DFT results

- the gas-phase silylation NiCl2 + Si2H6 → Ni(SiH3)Cl + SiH3Cl: transition-state theory with Eckart tunneling on ωB97M-V//ωB97X-D3(BJ) (ωB97X-V for some structures) (remark: not checked against measurements) decadic logarithm of the reaction rate constant in cm³ per molecule per second at 100 °C in the high-pressure limit -20.7, decadic logarithm of the reaction rate constant in cm³ per molecule per second at 200 °C in the high-pressure limit -19.1, decadic logarithm of the reaction rate constant in cm³ per molecule per second at 300 °C in the high-pressure limit -18.1, decadic logarithm of the reaction rate constant in cm³ per molecule per second at 400 °C in the high-pressure limit -17.3
- Mo_Ru at the Σ3 (112)[1-10] STGB in CsCl-type RuAl, 1 solute atom per 0.87 nm²: GGA-PBEsol (remark: not checked against measurements) energy of the solute at its most stable segregation site minus that on a substitutional site in bulk RuAl -0.69 eV
- CuAu-I ordered InGaAs2 (P-4m2), In monovacancy (V_In), atomically ordered alloy, global-minimum geometry for each charge state q: HSE (remark: not checked against measurements) relaxation volume in charge state -2 with the Fermi level at the valence band maximum -26.1 Å³, relaxation volume in charge state -2 with the Fermi level at the conduction band minimum -59.4 Å³, change in formation energy per unit tensile biaxial strain in the (001) plane for charge state -2 with the Fermi level at the valence band maximum 245 meV/%, minimum strain derivative of the defect formation energy over orientations, uniaxial tension along [100] of the tetragonal cell, charge state -2, Fermi level at the VBM 78 meV/%, upper limit over orientations of the formation energy vs. tensile strain slope, [100] uniaxial stress in the tetragonal setting, charge -2, Fermi energy at the valence band edge 161 meV/%
- freestanding (101)-oriented tetragonal HfO2 (P42/nmc) thin film with a thickness of 2 cation layers, bare slab, lateral cell dimensions optimized, areas based on the original cut, indices in the 3.6 × 3.6 × 5.2 Å basis: LDA on r²SCAN+rVV10 geometries (remark: not checked against measurements; the film left that phase as it relaxed, and what it became depends on the search) surface excess energy per unit area relative to the parent crystal, averaged over both sides 0.954 J/m2, energy with respect to the bulk monoclinic (P21/c) phase 780.2 meV per cation, absolute vacuum-level difference between the two surfaces 0.00 eV
- TaC (Fm-3m), B bound to the C vacancy, B uptake from B2H6 with H2 evolution, at a site bordered by 6 Ta, counting the cost of creating the vacancy by moving one C to its elemental phase: PBEsol on rescaled r²SCAN geometries (remark: not checked against measurements) solution energy without ZPE correction 0.05 eV, ZPE-corrected solution energy (ZPE from r2SCAN) -0.26 eV
- Zr2Be17 (R-3m), r²SCAN geometry: r²SCAN with spin–orbit coupling + Boltzmann transport with a constant mean free path (remark: the same calculation in r2SCAN missed its lab check) initial slope dρ_H/dB of the ordinary Hall resistivity for B ∥ a at 295 K (negative if electron-like) 1.10 ×10⁻¹⁰ m³/C, initial slope dρ_H/dB of the ordinary Hall resistivity at 295 K for B ∥ c (negative if electron-like) 1.12 ×10⁻¹⁰ m³/C, ordinary ⟨RH⟩ (295 K, B → 0, orientation average) 1.11 ×10⁻¹⁰ m³/C
- dissociative attachment process e + SnOF → F + SnO⁻ in the gas phase: ωB97M-V//ωB97X-D3(BJ) (remark: not checked against measurements) thermochemical threshold at 0 K 2.47 eV
- Si₂Ge-back-bonded Ge dangling bond near the interface of SiO2 with strain-free Si0.5Ge0.5(001), 0.9 Å into the Si0.5Ge0.5 from interface 1, total charge 0, reaction: Ge• + HF → Ge-F + H: HISS (remark: one path at one site in one model; the released atom ends up bonded, not free; not checked against measurements) initial-state energy relative to the isolated neutral dangling bond and gas-phase HF -0.13 eV, apparent activation energy relative to the separated neutral dangling bond and gas-phase HF 1.40 eV, ΔE(∞), reactants and products each at infinite separation 1.02 eV